First-principles data

Crystal; Space group; Functional; Calculated E_gap [eV]
LiMgAsO4; Pnma; HSE06; 5.8